DFT results

Calculations on Co1 Fe2 Ni2 (110) (space group I4/mmm, tetragonal) (7.0 Å film) with PBE yield a net moment of 1.67 μB per atom.

With PBE, we obtain for Co1 Cu1 (space group P6̄m2, hexagonal) a net moment of 0.82 μB per atom.

Calculations on FeAl (space group Pm-3m) with LDA yield a net moment of 0.30 μB per atom.

With TPSS, we obtain for Hf1 O8 Ti1 V1 W1 (space group P2, monoclinic) a net moment of 0.24 μB per atom.